Simulation summary

- a-InGaZnO4 (cooling rate 270 K/ps), In atom (neighbours O at 2.08, 2.15, 2.18 and 2.38 Å; nearest metal Ga at 2.99 Å; 1.13 Å from the defect) with the most spin in its sphere at an O vacancy (charge +1; the missing O was bonded to 2 In and 1 Ga; nearest metals In at 1.1 Å, In at 2.4 Å, Ga at 2.9 Å, Ga at 3.3 Å and Zn at 3.7 Å): HSE06 on r²SCAN geometries (remark: a learned potential made the glass; the structure isn't a minimum in HSE06; this form is never the stable one in HSE06) spin-up minus spin-down s-electron count in the atomic PAW sphere 0.118 electrons, n_p↑ − n_p↓ within the atomic PAW sphere 0.055 electrons, spin-up minus spin-down d occupation in the atom's PAW sphere 0.008 electrons